Computed values

| Compound | Space group | System | Method | Remark | Result |
|---|---|---|---|---|---|
| GeNi$_2$Si | P4/nmm | - | PET-OMat-S (machine-learned potential) | - | lowest optical phonon at the zone centre (negative if imaginary) 95.49 cm⁻¹ |
| C$_2$H$_8$IN | C2/m | at 3 GPa | PET-OMAD-S+D3(BJ) (machine-learned potential) | doubtful: it relaxed to a cell whose proportions differ from the given one's by over 8% | lowest optical phonon at the zone centre (negative if imaginary) 33.03 cm⁻¹ |
| Ir3Ag4Cu | P2/m | - | SevenNet-0 (machine-learned potential) | - | lowest optical phonon at the zone centre (negative if imaginary) 34.18 cm⁻¹ |
| Ni$_5$Pt$_3$ | I-4m2 | - | MACE-MPA-0 (machine-learned potential) | - | lowest optical phonon at the zone centre (negative if imaginary) 90.04 cm⁻¹ |
| As$_3$B$_2$In$_2$P | Fmm2 | - | PET-OMat-S (machine-learned potential) | - | lowest optical phonon at the zone centre (negative if imaginary) 78.14 cm⁻¹ |
| C13H12N2O2 | P-1 | at 1 GPa | PET-OMat-S+D3(BJ) (machine-learned potential) | - | lowest optical phonon at the zone centre (negative if imaginary) 52.81 cm⁻¹ |
| Hg$_6$S$_2$Se$_3$Te | Pm | - | PET-MAD-S 1.6 (machine-learned potential) | - | lowest optical phonon at the zone centre (negative if imaginary) 15.70 cm⁻¹ |
| Pt$_2$Se$_8$SnTi | P2/m | - | rVV10 | - | lowest optical phonon at the zone centre (negative if imaginary) -103.9 cm⁻¹ |
| As$_2$Mn$_3$O$_8$ | P-1 | - | MACE-MPA-0 (machine-learned potential) | not the ground state | lowest optical phonon at the zone centre (negative if imaginary) -64.84 cm⁻¹ |
| AgCsPdSe$_2$ | Imm2 | - | MACE-MPA-0 (machine-learned potential) | - | lowest optical phonon at the zone centre (negative if imaginary) 32.80 cm⁻¹ |
| Ca2YS3 | P-3m1 | - | LDA | - | lowest optical phonon at the zone centre (negative if imaginary) 127.3 cm⁻¹ |
| K2O | R-3m | - | SevenNet-0 (machine-learned potential) | - | lowest optical phonon at the zone centre (negative if imaginary) 48.92 cm⁻¹ |
| C$_{22}$H$_{24}$Te$_4$ | P-1 | - | r2SCAN+D3(BJ) | - | lowest optical phonon at the zone centre (negative if imaginary) 10.24 cm⁻¹ |
| As$_2$SSe$_2$ | R-3m | - | rev-vdW-DF2 | - | lowest optical phonon at the zone centre (negative if imaginary) 61.13 cm⁻¹ |
| SrPt2GaAl | I-4m2 | - | GGA-PBEsol | - | lowest optical phonon at the zone centre (negative if imaginary) 93.14 cm⁻¹ |
| COTe | R3m | at 1 GPa | r2SCAN+D3(BJ) | - | lowest optical phonon at the zone centre (negative if imaginary) 96.05 cm⁻¹ |
| scheelite-type O$_4$RbRe | - | +1% biaxial strain in the (100) plane | GGA-PBEsol | - | lowest optical phonon at the zone centre (negative if imaginary) 40.85 cm⁻¹; mean electronic relative permittivity 2.659; long-wavelength refractive index (mean over directions) 1.631 |
| LuAuO2 | R-3m | - | SevenNet-l3i5 (machine-learned potential) | - | lowest optical phonon at the zone centre (negative if imaginary) 77.89 cm⁻¹ |
| Sc$_5$SeTe$_4$ | R-3m | - | MACE-MPA-0 (machine-learned potential) | - | lowest optical phonon at the zone centre (negative if imaginary) 52.68 cm⁻¹ |
| Al$_4$As$_4$In$_3$P$_3$ | R3m | - | SevenNet-0 (machine-learned potential) | - | lowest optical phonon at the zone centre (negative if imaginary) 23.31 cm⁻¹ |
| CdCr$_2$O$_8$Sr | I-4m2 | - | PET-OMAD-S (machine-learned potential) | - | lowest optical phonon at the zone centre (negative if imaginary) -41.05 cm⁻¹ |
| Ag$_4$Au$_3$In$_2$ | C2/m | - | GGA-PBEsol | - | lowest optical phonon at the zone centre (negative if imaginary) 49.58 cm⁻¹ |
| C4H12F4O2Se2Sn2 | P-1 | at 4 GPa | rVV10 | - | lowest optical phonon at the zone centre (negative if imaginary) 64.47 cm⁻¹ |
| NbS2H | R3m | - | HSE06+D3(BJ) | - | lowest optical phonon at the zone centre (negative if imaginary) 273.1 cm⁻¹ |